First-principles data

Formula  Case  Functional  Remark  Result
ZnO (zinc oxide)  In substitutional on Zn neighboring a Zn vacancy, charge 0, spin 1/2, about C1 symmetry, nucleus: Zn with 4 O at 1.94 to 2.00 Å, 2.0 Å from the atom with the most spin  DD-PBE0 on HSE06 geometries  the isotropic part lacks core polarization  isotropic part of the zinc-67 hyperfine coupling -19.0 MHz; ⁶⁷Zn dipolar hyperfine coupling T (A∥ = a_iso + 2T) -1.82 MHz
α-molybdenum monoboride  DFT-r2SCAN optimised crystal structure  r²SCAN + spin-orbit coupling + Boltzmann transport with a constant mean free path  the same calculation in r2SCAN missed its lab check  Hall carrier density at 295 K from the absolute value of the average Hall coefficient 5.16 ×10²² cm⁻³; Hall mobility per nm of mean free path at 295 K 1.15 cm² V⁻¹ s⁻¹
the gas-phase ion-pair formation e⁻ + Si(OH)3(OMe) → Si(OH)3⁺ + OCH3⁻ + e⁻  -  r²SCAN-D4//ωB97X-D3(BJ)  not checked against measurements  0 K thermochemical limit for the reaction 10.40 eV
4H-silicon carbide  N substitutional on C neighboring a P substitutional on C, 4H polytype, charge +1, spin 1/2, on the hexagonal site of C and the hexagonal site of C, about C1 symmetry, nucleus: Si with 2 C at 1.85 Å, 1 N at 1.88 Å and 1 P at 2.20 Å, with the most spin  HSE06 hybrid DFT  sensitive to the k-mesh; the isotropic part lacks core polarization  eigenvalue of A(²⁹Si) closest to zero -68.5 MHz; median-magnitude eigenvalue of A(²⁹Si) -68.9 MHz; ²⁹Si A-tensor eigenvalue of greatest magnitude -143 MHz